At the PBEsol on HSE06 geometries level, a defect pair of Hf replacing Al and Hf replacing Al in aluminum nitride (charge 0, spin 1, about Cs symmetry, nucleus: Al with 4 N at 1.88 to 1.91 Å, 3.04 Å from the atom with the most spin) (remark: the ground state is unsure) shows a ²⁷Al quadrupolar coupling constant of 2.89 MHz and a net spin within the atom's Voronoi cell of 0.085 electrons.
According to PBEsol on HSE06 geometries, a defect pair of Mg replacing Al and Cl replacing O in α-alumina (charge +1, spin 1/2, about C1 symmetry, nucleus: Al with 6 O at 1.86 to 1.96 Å, 1.96 Å from the atom with the most spin) (remark: this charge is never the stable one) has a ²⁷Al quadrupolar coupling constant of 2.97 MHz and a net spin within the atom's Voronoi cell of -0.003 electrons.